DFT results

- WMoN (Imma): GGA-PBE electronic DOS in a window of about ±0.2 eV centered on the Fermi energy 0.512 states/eV per atom
- W2Ag (P-3m1): r²SCAN electronic DOS in a window of about ±0.2 eV centered on the Fermi energy 0.774 states/eV per atom, Fermi-surface average of v_F 4.360 10⁵ m/s
- CrB-type NbB (Cmcm), (001) surface, 4.7 Å film: GGA-PBEsol electronic DOS in a window of about ±0.2 eV centered on the Fermi energy 0.380 states/eV per atom
- CoNiSi2(100) (P21), film thickness 4.5 Å: GGA-PBE electronic DOS in a window of about ±0.2 eV centered on the Fermi energy 0.566 states/eV per atom
- ScHfCu2 (P4/mmm), (110) surface, 6.8 Å film: r²SCAN electronic DOS in a window of about ±0.2 eV centered on the Fermi energy 1.083 states/eV per atom
- 1T-PtSe2 (P-3m1): LDA electronic DOS in a window of about ±0.2 eV centered on the Fermi energy 0.260 states/eV per atom
- HfZr2N3(10-10) (P-3m1), film thickness 8.3 Å: vdW-DF-cx electronic DOS in a window of about ±0.2 eV centered on the Fermi energy 0.482 states/eV per atom
- CoNiSi4(101) (P4/mmm), film thickness 12.4 Å: GGA-PBE electronic DOS in a window of about ±0.2 eV centered on the Fermi energy 0.270 states/eV per atom
- ZrTe2 (P-3m1), 2D form, 4-layer stack: LDA electronic DOS in a window of about ±0.2 eV centered on the Fermi energy 0.343 states/eV per atom
- SnPt2SSe5 (Cm): PBE+D3(BJ) (remark: doubtful) electronic DOS in a window of about ±0.2 eV centered on the Fermi energy 0.080 states/eV per atom
- TiNbO4 (Cmmm): r²SCAN electronic DOS in a window of about ±0.2 eV centered on the Fermi energy 0.550 states/eV per atom
- Ni2Al5(11-20) (R-3m), film thickness 5.7 Å: r²SCAN (remark: doubtful: the k-mesh, or the interpolation on it, may be too coarse) electronic DOS in a window of about ±0.2 eV centered on the Fermi energy 0.592 states/eV per atom
- Sn2CGe (R3m): GGA-PBEsol electronic DOS in a window of about ±0.2 eV centered on the Fermi energy 0.200 states/eV per atom, Fermi-surface average of v_F 4.360 10⁵ m/s
- CuAu-type NaBi(110), film thickness 7.2 Å: GGA-PBE electronic DOS in a window of about ±0.2 eV centered on the Fermi energy 0.958 states/eV per atom
- In4GaAs2Bi3(100) (I-4m2), film thickness 6.9 Å: LDA (remark: doubtful) electronic DOS in a window of about ±0.2 eV centered on the Fermi energy 0.146 states/eV per atom
- In2GaTe2Se (P3m1): revPBE electronic DOS in a window of about ±0.2 eV centered on the Fermi energy 0.380 states/eV per atom